Calculated properties

crystal, case, functional, remark, result
c-Si, "oxygen-zinc pair (O(i)–Zn(Si)), minimum-energy configuration at every charge state", HSE06 hybrid DFT, -, "thermodynamic transition level ε(0/-1) relative to the valence band maximum at a hydrostatic volumetric strain of +1.5% 0.906 eV; charge transition level ε(0/-1) relative to the VBM at +2% biaxial strain in the (001) plane, most favorable defect orientation 0.782 eV; CTL (0/-1) from the valence band edge at +1% strain, [110] uniaxial loading, most favourable orientation 0.887 eV"
underdense amorphous InGaZnO4 of density 5.53 g/cm³, "O atom (neighbours Ga at 1.81 Å (which has 4 O), Zn at 1.92 Å (4 O), In at 2.17 Å (4 O); 3.32 Å from the defect) at an O vacancy (charge 0; the missing O was bonded to 2 In and 1 Ga; nearest metals In at 1.5 Å, Ga at 1.7 Å, In at 2.5 Å, Zn at 3.2 Å and In at 3.5 Å), 1 eV broadening, energies calibrated against the measured ZnO peak", r2SCAN with half a core hole, such values missed their lab check; a learned potential made the glass, "O K-edge absorption threshold (taken at a cross-section of 0.25 Mb) 532.13 eV; E_centroid (O K-edge XAS, 528–548 eV) 539.09 eV; oxygen K-edge absorption peak energy (1st of 5 peaks) 534.4 eV; O K-edge absorption peak energy (2nd of 5 peaks) 535.9 eV; O K-edge absorption peak energy (3rd of 5 peaks) 538.1 eV; X-ray absorption peak energy Ep (O K edge, 4th of 5 peaks) 542.6 eV"
CH3C(a) → CH3(a) + C(a) on the rhodium (111) surface, -, rev-vdW-DF2, this method missed its lab check, "intrinsic activation energy of the surface step, from the adsorbed reactant 1.69 eV"
a-SiO2 with an OH site density of 4.1 sites/nm², "reaction O-H* + HfCp2Cl2 → O-Hf(C5H5)Cl2* + CpH (HfCp2Cl2 = dichlorobis(cyclopentadienyl)hafnium) at a full inhibitor layer of (dimethylamino)trimethylsilane (bound by SiMe3(NMe2) + H* → SiC3H9* + C2H7N; 2.8 per nm²), less one molecule per cell,, slab cell with a surface area of 1.45 nm²", r2SCAN+rVV10, one patch of a glass that a learned potential made; the slab has a lower form, "reacting H-C distance at the transition state 1.34 Å; reacting Hf-O distance at the transition state 2.18 Å; reacting O-H distance at the transition state 1.29 Å; reacting hafnium–carbon distance at the transition state, shortest of 5 2.54 Å; d(Hf–C)_TS, longest of 5 reacting pairs 3.53 Å"